DFT results

With r²SCAN, we obtain for orthorhombic Cr₂MnGeN (Pmm2) a second-order elastic constant C44 of 44.3 GPa, a second-order elastic constant C55 of 19.1 GPa and a second-order elastic constant C66 of 47.8 GPa.

With r²SCAN, we obtain for monoclinic Zn₈Ga₂Al (C2/m) a number of electrons in occupied 3p states per Al atom of 3.4 and a centre of gravity of the occupied Al 3p states with respect to the Fermi energy of -4.10 eV.

With r²SCAN, we obtain for NiPd14Te (Amm2) a plasma frequency ωp of 3.02 eV, a r.m.s. Fermi speed of 2.11 ×10⁵ m/s, a resistivity–mean free path product (ρλ) of 13.5 ×10⁻¹⁶ Ω m², a minimum plasma energy ħω_p of 2.25 eV, a maximum plasma frequency of 3.37 eV and a ρ × λ (best axis) of 11.0 ×10⁻¹⁶ Ω m².

With r²SCAN+U, we obtain for monoclinic Na₂MgMn₂O₆ (C2/m) a site-resolved magnetic moment (Mn) of 2.67 μ_B.

With r²SCAN+U, we obtain for triclinic ScHfV₂O₆ (P1) a hole effective mass at 3° from the c axis of 4.5 m₀.

Calculations on monoclinic Ca₆AsP₂I₃ (C2/m) with r²SCAN+rVV10 yield a density-of-states mass of conduction electrons of 1.1 m₀, a 300 K effective density of conduction-band states NC of 3e+19 cm⁻³, a splitting between the lowest and second-lowest conduction bands of 0.49 eV, a mh* of 1.9 m₀, a m*_DOS,h of 2.7 m₀ and an effective density of states in the valence band at room temperature of 1.1e+20 cm⁻³.

Calculations on rhombohedral ZrP₂Se₆ (R3) with HSE06 yield a calculated band gap of 2.3 eV.

With r²SCAN+rVV10, we obtain for tetragonal ZnIn₂SnSb₄ (I-42m) a second-order elastic constant C11 of 69.0 GPa, a second-order elastic constant C12 of 37.0 GPa, a second-order elastic constant C13 of 36.8 GPa, a second-order elastic constant C33 of 70.0 GPa, a second-order elastic constant C44 of 32.2 GPa and a second-order elastic constant C66 of 32.1 GPa.

Calculations on Sc8MgC5 (C2/m) with r²SCAN (remark: metallic, and in good metals electrons carry most of the heat) yield a B/G ratio of 1.72, a longitudinal wave velocity of 7.15 km/s, a shear sound velocity of 4.09 km/s, an average sound velocity of 4.55 km/s, a Debye temperature θD of 528 K and a κph,min of 1.3 W m⁻¹ K⁻¹.

With r²SCAN, we obtain for Bi2(SeO4)(TeO3)2 (C2/c) a second-order elastic constant C46 of -8.8 GPa.

With r²SCAN, we obtain for Ca2Au2AsP (P-6m2) a shear modulus of 34.9 GPa, an elastic modulus of 90.3 GPa, a Poisson ratio (ν) of 0.29, a theoretical density of 7.43 g/cm^3, a bulk modulus −V(∂P/∂V) of 66.5 GPa and an A^U of 0.67.

Calculations on tetragonal Ir₂HfGa (P4/mmm) with r²SCAN yield a plasma frequency ωp of 5.01 eV, a r.m.s. Fermi speed of 6.72 ×10⁵ m/s, a resistivity–mean free path product (ρλ) of 14.0 ×10⁻¹⁶ Ω m², a minimum plasma energy ħω_p of 2.76 eV, a maximum plasma frequency of 7.76 eV and a ρ × λ (best axis) of 6.30 ×10⁻¹⁶ Ω m².